- amorphous 1:1:4 indium-gallium-zinc oxide, O atom (bonded to 2 Ga and 1 Zn; 3.71 Å from the defect) at interstitial H (charge +1; as a hydroxyl; nearest metals Zn at 2.4 Å, Ga at 2.4 Å, Zn at 2.6 Å, In at 2.7 Å and Ga at 3.3 Å): r2SCAN (remark: such values missed their lab check; a learned potential made the glass; includes a lasting rearrangement of the glass) ¹⁷O quadrupole coupling constant (C_Q) 5.92 MHz, EFG asymmetry parameter η 0.13
- amorphous oxide of In and Zn in the atomic ratio 1:3, O atom (bonded to 1 In and 3 Zn; 3.44 Å from the defect) at an O vacancy (charge +2; the missing O was bonded to 4 Zn; nearest metals Zn at 2.2 Å, Zn at 2.4 Å, Zn at 2.5 Å, Zn at 2.8 Å and Zn at 3.5 Å): r2SCAN (remark: such values missed their lab check; a learned potential made the glass; the sign means little, as η is near 1) ¹⁷O quadrupole coupling constant (C_Q) -2.19 MHz, EFG asymmetry parameter η 0.99
- amorphous oxide of In and Ga in the atomic ratio 1:2, O atom (bonded to 1 In and 2 Ga; 3.19 Å from the defect) at an O vacancy holding one H (charge -1; as H on metal; the missing O was bonded to 2 Ga; nearest metals Ga at 1.4 Å, Ga at 1.7 Å, Ga at 2.6 Å, In at 2.9 Å and In at 3.5 Å): HSE06 on r2SCAN geometries (remark: such values missed their lab check; a learned potential made the glass; metals trap two of the electrons, and in HSE06 such forms are almost never as stable as charge +1) ¹⁷O quadrupole coupling constant (C_Q) 5.42 MHz
- amorphous oxide of Ga and Zn in the atomic ratio 1:5, O atom (bonded to 1 Ga and 3 Zn; 2.93 Å from the defect) at interstitial H (charge -1; as a hydroxyl; nearest metals Zn at 2.3 Å, Zn at 2.3 Å, Zn at 2.4 Å, Zn at 2.4 Å and Zn at 2.5 Å): LAK on r2SCAN geometries (remark: such values missed their lab check; a learned potential made the glass; it may ionize in a larger cell; metals trap two of the electrons, and in HSE06 such forms are almost never as stable as charge +1; includes a lasting rearrangement of the glass) ¹⁷O quadrupole coupling constant (C_Q) 2.35 MHz
- amorphous 3:2:1 indium-gallium-zinc oxide, O atom (bonded to 3 In and 1 Ga; 3.33 Å from the defect) at interstitial H (charge -1; as a hydroxyl; nearest metals Ga at 2.4 Å, In at 2.8 Å, Zn at 2.9 Å, Zn at 3.0 Å and Ga at 3.6 Å): LAK on r2SCAN geometries (remark: such values missed their lab check; a learned potential made the glass; it may ionize in a larger cell; metals trap two of the electrons, and in HSE06 such forms are almost never as stable as charge +1; includes a lasting rearrangement of the glass) ¹⁷O quadrupole coupling constant (C_Q) 3.41 MHz
- amorphous In-Ga oxide (In:Ga = 1:5), O atom (bonded to 2 In and 2 Ga at 1.91 to 2.43 Å), defect-free, quenched sample 8: HSE06 on r2SCAN geometries (remark: such values missed their lab check; a learned potential made the glass) ¹⁷O quadrupole coupling constant (C_Q) -3.09 MHz
- amorphous In2O3, O atom (bonded to 4 In; 2.56 Å from the defect) at an O vacancy with one H 2.8 Å away (charge -1; as H on metal; the missing O was bonded to 4 In; the metals nearest to the vacant site are In at 1.8 Å, In at 2.1 Å, In at 2.1 Å, In at 2.6 Å and In at 3.7 Å): LAK on r2SCAN geometries (remark: such values missed their lab check; a learned potential made the glass; it may ionize in a larger cell; metals trap two of the electrons, and in HSE06 such forms are almost never as stable as charge +1) ¹⁷O quadrupole coupling constant (C_Q) -3.18 MHz
- amorphous In-Ga-Zn oxide (In:Ga:Zn = 1:4:1), O atom (bonded to 1 In and 2 Ga; 3.73 Å from the defect) at interstitial H (charge -1; as a hydroxyl; nearest metals Ga at 2.4 Å, In at 2.4 Å, Ga at 2.5 Å, Zn at 2.6 Å and Ga at 2.7 Å): LAK on r2SCAN geometries (remark: such values missed their lab check; a learned potential made the glass; metals trap two of the electrons, and in HSE06 such forms are almost never as stable as charge +1) ¹⁷O quadrupole coupling constant (C_Q) 5.78 MHz
- amorphous Ga2O3, O atom (bonded to 3 Ga; 2.70 Å from the defect) at an O vacancy holding one H (charge -1; as H on metal; the missing O was bonded to 3 Ga; nearest metals Ga at 1.5 Å, Ga at 1.7 Å, Ga at 2.0 Å, Ga at 3.1 Å and Ga at 3.3 Å): HSE06 on r2SCAN geometries (remark: such values missed their lab check; a learned potential made the glass; metals trap two of the electrons) ¹⁷O quadrupole coupling constant (C_Q) 6.27 MHz
- amorphous In-Zn oxide (In:Zn = 1:5), O atom (bonded to 1 In and 3 Zn; 2.87 Å from the defect) at an O vacancy with one H 2.6 Å away (charge +1; as H on metal; the missing O was bonded to 1 In and 3 Zn; the metals nearest to the vacant site are Zn at 2.4 Å, Zn at 2.6 Å, Zn at 2.7 Å, In at 2.9 Å and Zn at 3.1 Å): r2SCAN (remark: such values missed their lab check; a learned potential made the glass; includes a lasting rearrangement of the glass; the sign means little, as η is near 1) ¹⁷O quadrupole coupling constant (C_Q) -2.00 MHz, EFG asymmetry parameter η 0.97
- amorphous 5:1:6 indium-gallium-zinc oxide, O atom (bonded to 4 Zn; 2.57 Å from the defect) at an O vacancy holding one H (charge -1; as H on metal; the missing O was bonded to 2 In and 2 Zn; nearest metals Zn at 2.0 Å, In at 2.0 Å, Zn at 2.2 Å, In at 2.4 Å and Zn at 3.1 Å): HSE06 on r2SCAN geometries (remark: such values missed their lab check; a learned potential made the glass; it may ionize in a larger cell; metals trap two of the electrons, and in HSE06 such forms are almost never as stable as charge +1) ¹⁷O quadrupole coupling constant (C_Q) -2.32 MHz
- amorphous oxide of Ga and Zn in the atomic ratio 1:1, O atom (bonded to 2 Ga and 1 Zn; 3.36 Å from the defect) at interstitial H (charge +1; as a hydroxyl; nearest metals Zn at 2.3 Å, Ga at 2.3 Å, Zn at 2.4 Å, Ga at 2.6 Å and Ga at 2.6 Å): HSE06 on r2SCAN geometries (remark: such values missed their lab check; a learned potential made the glass) ¹⁷O quadrupole coupling constant (C_Q) 4.90 MHz
- amorphous 1:3:2 indium-gallium-zinc oxide, O atom (bonded to 2 In and 1 Ga; 3.01 Å from the defect) at an O vacancy (charge +2; the missing O was bonded to 2 Ga and 1 Zn; nearest metals Ga at 1.9 Å, Zn at 2.1 Å, Ga at 2.6 Å, Ga at 3.2 Å and Zn at 3.3 Å): HSE06 on r2SCAN geometries (remark: such values missed their lab check; a learned potential made the glass) ¹⁷O quadrupole coupling constant (C_Q) 4.17 MHz
- amorphous In-Ga oxide (In:Ga = 3:1), O atom (bonded to 4 In; 2.52 Å from the defect) at interstitial H (charge -1; as H on metal; nearest metals In at 1.8 Å, Ga at 2.1 Å, In at 2.7 Å, In at 2.9 Å and In at 3.3 Å): r2SCAN (remark: such values missed their lab check; a learned potential made the glass; usually not the lowest form at this charge) ¹⁷O quadrupole coupling constant (C_Q) -2.15 MHz, EFG asymmetry parameter η 0.79
- amorphous oxide of In and Ga in the atomic ratio 2:1, O atom (bonded to 2 In and 1 Ga; 3.35 Å from the defect) at an O vacancy with one H 2.6 Å away (charge -1; as H on metal; the missing O was bonded to 3 In and 1 Ga; the metals nearest to the vacant site are In at 1.7 Å, Ga at 2.2 Å, In at 2.2 Å, Ga at 2.5 Å and Ga at 3.5 Å): HSE06 on r2SCAN geometries (remark: such values missed their lab check; a learned potential made the glass; metals trap two of the electrons, and in HSE06 such forms are almost never as stable as charge +1) ¹⁷O quadrupole coupling constant (C_Q) 4.80 MHz
- reduced-density amorphous InGaZnO4 (ρ = 5.24 g cm⁻³), O atom (bonded to 1 In, 1 Ga and 1 Zn; 3.37 Å from the defect) at an O vacancy holding one H (charge -1; as H on metal; the missing O was bonded to 1 In, 1 Ga and 1 Zn; nearest metals Ga at 1.5 Å, Zn at 1.7 Å, In at 2.3 Å, Zn at 3.0 Å and Zn at 3.3 Å): LAK on r2SCAN geometries (remark: such values missed their lab check; a learned potential made the glass; it may ionize in a larger cell; metals trap two of the electrons, and in HSE06 such forms are almost never as stable as charge +1) ¹⁷O quadrupole coupling constant (C_Q) 4.40 MHz
- amorphous oxide of Ga and Zn in the atomic ratio 5:1, O atom (bonded to 2 Ga and 2 Zn at 1.88 to 2.13 Å), melt-quench model no. 4, without defects: r2SCAN (remark: such values missed their lab check; a learned potential made the glass; the sign means little, as η is near 1) ¹⁷O quadrupole coupling constant (C_Q) 2.01 MHz, EFG asymmetry parameter η 0.99
- amorphous 2:1:3 indium-gallium-zinc oxide, O atom (neighbours Ga at 1.89 Å (which has 4 O), Zn at 1.96 Å (4 O), Zn at 2.07 Å (4 O), In at 2.38 Å (3 O); 3.18 Å from the defect) at an O vacancy (charge 0; the missing O was bonded to 2 In and 2 Zn; nearest metals In at 1.6 Å, Zn at 1.8 Å, In at 2.3 Å, Zn at 2.5 Å and Zn at 3.4 Å): HSE06 on r2SCAN geometries (remark: such values missed their lab check; a learned potential made the glass; the sign means little, as η is near 1) ¹⁷O quadrupole coupling constant (C_Q) -1.85 MHz, EFG asymmetry parameter η 0.99
- amorphous In-Ga-Zn oxide (In:Ga:Zn = 2:1:2), O atom (bonded to 2 In and 1 Ga at 1.83 to 2.15 Å) (the lower in coupling of 2 such), defect-free, quenched sample 7: r2SCAN (remark: such values missed their lab check; a learned potential made the glass) ¹⁷O quadrupole coupling constant (C_Q) 4.27 MHz, EFG asymmetry parameter η 0.63
- amorphous oxide of Ga and Zn in the atomic ratio 2:1, O atom (bonded to 2 Ga and 1 Zn; 3.94 Å from the defect) at an O vacancy with one H 2.6 Å away (charge -1; as H on metal; the missing O was bonded to 3 Ga; the metals nearest to the vacant site are Ga at 1.4 Å, Ga at 1.6 Å, Ga at 2.2 Å, Ga at 3.4 Å and Zn at 3.4 Å): HSE06 on r2SCAN geometries (remark: such values missed their lab check; a learned potential made the glass; metals trap two of the electrons; the sign means little, as η is near 1) ¹⁷O quadrupole coupling constant (C_Q) 4.17 MHz
- amorphous 1:3:6 indium-gallium-zinc oxide, O atom (bonded to 1 In, 1 Ga and 2 Zn; to 1 Ga and 2 Zn without the defect; 3.55 Å from the defect) at interstitial H (charge -1; as a hydroxyl; nearest metals Zn at 2.5 Å, Ga at 2.5 Å, Zn at 2.5 Å, Ga at 2.7 Å and Zn at 3.0 Å): HSE06 on r2SCAN geometries (remark: such values missed their lab check; a learned potential made the glass; metals trap two of the electrons, and in HSE06 such forms are almost never as stable as charge +1; includes a lasting rearrangement of the glass) ¹⁷O quadrupole coupling constant (C_Q) -2.49 MHz
- amorphous 1:1:2 indium-gallium-zinc oxide, O atom (bonded to 1 Ga and 2 Zn; to 1 In, 1 Ga and 2 Zn without the defect; 2.88 Å from the defect) at an O vacancy with one H 4.3 Å away (charge -1; as H on metal; the missing O was bonded to 2 In and 2 Zn; the metals nearest to the vacant site are In at 1.7 Å, Zn at 1.9 Å, Zn at 2.0 Å, Zn at 2.6 Å and Zn at 3.3 Å): HSE06 on r2SCAN geometries (remark: such values missed their lab check; a learned potential made the glass; it may ionize in a larger cell; metals trap two of the electrons, and in HSE06 such forms are almost never as stable as charge +1; includes a lasting rearrangement of the glass) ¹⁷O quadrupole coupling constant (C_Q) -3.87 MHz
- amorphous In-Ga-Zn oxide (In:Ga:Zn = 2:1:1), O atom (bonded to 4 In at 2.06 to 2.23 Å), defect-free, quenched sample 8: r2SCAN (remark: such values missed their lab check; a learned potential made the glass) ¹⁷O quadrupole coupling constant (C_Q) 2.18 MHz, EFG asymmetry parameter η 0.78
- amorphous 3:1:1 indium-gallium-zinc oxide, O atom (bonded to 3 In and 1 Zn; 3.29 Å from the defect) at an O vacancy (charge 0; the missing O was bonded to 2 In and 1 Ga; nearest metals In at 1.6 Å, Ga at 1.7 Å, In at 2.2 Å, In at 3.1 Å and Zn at 3.5 Å): HSE06 on r2SCAN geometries (remark: such values missed their lab check; a learned potential made the glass) ¹⁷O quadrupole coupling constant (C_Q) -1.77 MHz
- amorphous oxide of In and Zn in the atomic ratio 1:1, O atom (bonded to 4 Zn; 3.47 Å from the defect) at an O vacancy (charge 0; the missing O was bonded to 1 In and 3 Zn; nearest metals In at 1.5 Å, Zn at 1.9 Å, Zn at 2.2 Å, Zn at 2.9 Å and Zn at 3.3 Å): HSE06 on r2SCAN geometries (remark: such values missed their lab check; a learned potential made the glass) ¹⁷O quadrupole coupling constant (C_Q) 2.51 MHz
- amorphous oxide of Ga and Zn in the atomic ratio 1:2, O atom (bonded to 3 Ga; to 2 Ga and 1 Zn without the defect; 2.44 Å from the defect) at an O vacancy (charge +2; the missing O was bonded to 1 Ga and 2 Zn; nearest metals Zn at 1.9 Å, Ga at 2.2 Å, Zn at 2.6 Å, Ga at 3.2 Å and Ga at 3.9 Å): HSE06 on r2SCAN geometries (remark: such values missed their lab check; a learned potential made the glass; includes a lasting rearrangement of the glass) ¹⁷O quadrupole coupling constant (C_Q) 5.51 MHz
- amorphous 2:3:1 indium-gallium-zinc oxide, O atom (bonded to 3 Ga at 1.85 to 1.91 Å), melt-quench model no. 5, without defects: HSE06 on r2SCAN geometries (remark: such values missed their lab check; a learned potential made the glass) ¹⁷O quadrupole coupling constant (C_Q) 5.10 MHz
- amorphous In-Ga-Zn oxide (In:Ga:Zn = 10:1:1), O atom (bonded to 3 In and 1 Zn; 3.96 Å from the defect) at interstitial H (charge -1; as H on metal; nearest metals In at 1.8 Å, Zn at 2.7 Å, In at 2.9 Å, In at 3.3 Å and Ga at 3.3 Å): r2SCAN (remark: such values missed their lab check; a learned potential made the glass; the structure isn't a minimum in HSE06; usually not the lowest form at this charge; the sign means little, as η is near 1) ¹⁷O quadrupole coupling constant (C_Q) 1.15 MHz, EFG asymmetry parameter η 0.91
- amorphous oxide of In and Ga in the atomic ratio 1:1, O atom (bonded to 1 In and 2 Ga; 3.66 Å from the defect) at an O vacancy (charge 0; the missing O was bonded to 1 In and 2 Ga; nearest metals In at 1.5 Å, Ga at 1.8 Å, Ga at 2.5 Å, Ga at 3.0 Å and Ga at 3.6 Å): r2SCAN (remark: such values missed their lab check; a learned potential made the glass) ¹⁷O quadrupole coupling constant (C_Q) 5.12 MHz, EFG asymmetry parameter η 0.26
- amorphous oxide of In and Zn in the atomic ratio 2:1, O atom (bonded to 2 In and 1 Zn at 1.91 to 2.26 Å), melt-quench model no. 4, without defects: HSE06 on r2SCAN geometries (remark: such values missed their lab check; a learned potential made the glass) ¹⁷O quadrupole coupling constant (C_Q) 3.81 MHz
- amorphous 1:2:1 indium-gallium-zinc oxide, O atom (bonded to 3 Ga and 1 Zn at 1.85 to 2.14 Å), melt-quench model no. 7, without defects: HSE06 on r2SCAN geometries (remark: such values missed their lab check; a learned potential made the glass) ¹⁷O quadrupole coupling constant (C_Q) -2.45 MHz
- amorphous oxide of In and Zn in the atomic ratio 1:2, O atom (neighbours Zn at 1.84 Å (which has 3 O), Zn at 1.89 Å (4 O), In at 2.02 Å (5 O); 3.56 Å from the defect) at an O vacancy (charge 0; the missing O was bonded to 1 In and 3 Zn; nearest metals Zn at 1.7 Å, In at 2.4 Å, Zn at 2.4 Å, Zn at 2.7 Å and Zn at 3.0 Å): r2SCAN (remark: such values missed their lab check; a learned potential made the glass) ¹⁷O quadrupole coupling constant (C_Q) 3.92 MHz, EFG asymmetry parameter η 0.76